Q: What does DFT-PBEsol give for PtCu3 (space group R-3m)?
A: The density of electronic states g(E) within roughly 0.2 eV on either side of the Fermi level is 0.356 states/eV per atom.

Q: What does DFT-PBEsol give for Ni$_2$TaTiSi$_2$ (space group #38)?
A: The lowest Γ-point phonon frequency excluding acoustic modes (imaginary reported as negative) is 111.7 cm-1.